First-principles data

Mo8W in I4/mmm, #139 was studied in SCAN, where its electronic DOS in a window of about ±0.2 eV centered on the Fermi energy equals 0.533 states/eV per atom.
Within AM05, Ga2B2As3Sb in P3m1, #156 is found to have an electronic DOS in a window of about ±0.2 eV centered on the Fermi energy of 0.188 states/eV per atom.
AlLa2O2 in I4/mmm, #139 (lattice parameters set to La2InO2 values) was studied in HSE06, where its electronic DOS in a window of about ±0.2 eV centered on the Fermi energy equals 0.580 states/eV per atom.
Cu4IrNb in F-43m, #216 was studied in BLYP, where its electronic DOS in a window of about ±0.2 eV centered on the Fermi energy equals 0.235 states/eV per atom.
FeSn in P6/mmm was studied in PBEsol, where its electronic DOS in a window of about ±0.2 eV centered on the Fermi energy equals 0.886 states/eV per atom, its spin polarization near EF equals -22.12 %, its maximum local spin moment equals 1.788 μB and its orbital moment m_orb of the most strongly magnetic element equals 0.057 μB. Experiment gives it an ordered moment of 1.5 μB (hexagonal, for Fe, neutron diffraction).
FeCo3Pt in P21/m (+1.5% biaxial strain in the (001) plane, other dimensions held) was studied in HISS (remark: doubtful: the cells may be in different spin or electronic states, so their differences needn't come from the stated change), where its electronic DOS in a window of about ±0.2 eV centered on the Fermi energy equals 0.207 states/eV per atom, its spin polarization near EF equals -13.49 % and its maximum local spin moment equals 3.424 μB.
YC in P63/mmc was studied in SOGGA11, where its electronic DOS in a window of about ±0.2 eV centered on the Fermi energy equals 1.053 states/eV per atom, its average band velocity magnitude at EF equals 2.852 10⁵ m/s and its ΔE (vs. Cmcm phase) equals 274.7 meV/atom.
PtCoSi in P4/nmm, #129 was studied in TASK, where its electronic DOS in a window of about ±0.2 eV centered on the Fermi energy equals 0.684 states/eV per atom.
Within PBEsol, Hf2TaCoSi4 in Pmm2 is found to have an electronic DOS in a window of about ±0.2 eV centered on the Fermi energy of 0.519 states/eV per atom.
Within r²SCAN-L, Cu3Pd4Ge in I4/mmm, #139 ((001) plane strained biaxially by -1.2%) is found to have an electronic DOS in a window of about ±0.2 eV centered on the Fermi energy of 0.351 states/eV per atom.
Within BEEF-vdW, Ga2CuIr2FeTi2 in P-4m2, #115 ((001) plane strained biaxially by -1.5%) is found to have an electronic DOS in a window of about ±0.2 eV centered on the Fermi energy of 0.485 states/eV per atom, a spin polarization near EF of 18.45 % and a maximum local spin moment of 1.435 μB.
Within r²SCAN, Ag2Rh3 in R-3m, #166 is found to have an electronic DOS in a window of about ±0.2 eV centered on the Fermi energy of 1.120 states/eV per atom.
Within r²SCAN+D4, LuMg4La3 in P4/mmm, #123 is found to have an electronic DOS in a window of about ±0.2 eV centered on the Fermi energy of 1.029 states/eV per atom.
Within revTPSS, Al6Cu3Pt in P3m1, #156 ((0001) plane strained biaxially by -1.2%) is found to have an electronic DOS in a window of about ±0.2 eV centered on the Fermi energy of 0.277 states/eV per atom.
Within HSE12s, Ag3Pt4W in I4/mmm, #139 is found to have an electronic DOS in a window of about ±0.2 eV centered on the Fermi energy of 0.349 states/eV per atom.
HfNbF6 in Fm-3m was studied in SCAN (remark: doubtful: a missing or small moment may come from starting with too little spin, or none), where its electronic DOS in a window of about ±0.2 eV centered on the Fermi energy equals 1.334 states/eV per atom.
Within r²SCAN, Al3Mo2 in I4/mmm, #139 (under 1.5 GPa) is found to have an electronic DOS in a window of about ±0.2 eV centered on the Fermi energy of 0.472 states/eV per atom.
SbTe in Fm-3m, #225 (lattice parameters set to AsTe values) was studied in v2-sregTM, where its electronic DOS in a window of about ±0.2 eV centered on the Fermi energy equals 0.498 states/eV per atom and its average band velocity magnitude at EF equals 15.41 10⁵ m/s.
Within PBEsol, ordered Hf1.5Ti0.5Pt3 in Amm2, #38 (+1% biaxial strain parallel to (001), zero out-of-plane strain) is found to have an electronic DOS in a window of about ±0.2 eV centered on the Fermi energy of 0.507 states/eV per atom, a ΔE vs. the undeformed cell of 4.725 meV/atom and a ⟨σ∥⟩ (tension positive) of 4.561 GPa.
ordered Ta0.8Nb0.2Mo in P4/mmm, #123 (strained +1.5% in shear between [100] and [001]) was studied in PBEsol, where its electronic DOS in a window of about ±0.2 eV centered on the Fermi energy equals 0.637 states/eV per atom, its ΔE vs. the undeformed cell equals 0.692 meV/atom and its σ_shear equals 0.983 GPa.
Within HSEsol+SOC, Hf3C2 in P-3m1, #164 is found to have an electronic DOS in a window of about ±0.2 eV centered on the Fermi energy of 0.455 states/eV per atom.
Sc4BSb2 in I4/mmm, #139 was studied in r²SCAN, where its electronic DOS in a window of about ±0.2 eV centered on the Fermi energy equals 0.664 states/eV per atom.
Within r²SCAN, AlB2-type molybdenum diboride is found to have an electronic DOS in a window of about ±0.2 eV centered on the Fermi energy of 0.479 states/eV per atom and an average band velocity magnitude at EF of 6.573 10⁵ m/s.
Within r²SCAN+SOC, MoZrSnSe6 in P3m1, #156 is found to have an electronic DOS in a window of about ±0.2 eV centered on the Fermi energy of 0.229 states/eV per atom.
Within HSE06, CdPd2 in C2/m, #12 (lattice parameters set to Pd2In values) is found to have an electronic DOS in a window of about ±0.2 eV centered on the Fermi energy of 0.240 states/eV per atom.
Within PBEsol, Sc5SeS4 in Immm (-1.5% uniaxial strain along [100]) is found to have an electronic DOS in a window of about ±0.2 eV centered on the Fermi energy of 0.530 states/eV per atom, a ΔE vs. the undeformed cell of 1.292 meV/atom and a σ_uniaxial (tensile > 0) of -1.555 GPa.
Within SCAN+rVV10, AlAuTi2 in I4/mmm, #139 is found to have an electronic DOS in a window of about ±0.2 eV centered on the Fermi energy of 1.181 states/eV per atom and an average band velocity magnitude at EF of 3.282 10⁵ m/s.
GaCu2AuS4 in I-42m, #121 was studied in MS2, where its electronic DOS in a window of about ±0.2 eV centered on the Fermi energy equals 0.647 states/eV per atom.
Pt7Ti in I4/mmm, #139 ((001) plane strained biaxially by +1%) was studied in vdW-DF2, where its electronic DOS in a window of about ±0.2 eV centered on the Fermi energy equals 0.927 states/eV per atom.
Within r²SCAN+rVV10, Mn2CrTe6 in C2/m is found to have an electronic DOS in a window of about ±0.2 eV centered on the Fermi energy of 0.357 states/eV per atom, a spin polarization near EF of 44.84 % and a maximum local spin moment of 3.613 μB.
Within HLE17, SnTi2Se6 in P-31m, #162 (strained +3.6% in shear between [11-20] and [1-100]) is found to have an electronic DOS in a window of about ±0.2 eV centered on the Fermi energy of 0.237 states/eV per atom.
Zn2AgZr in Fm-3m, #225 was studied in r²SCAN, where its electronic DOS in a window of about ±0.2 eV centered on the Fermi energy equals 0.426 states/eV per atom and its average band velocity magnitude at EF equals 5.434 10⁵ m/s.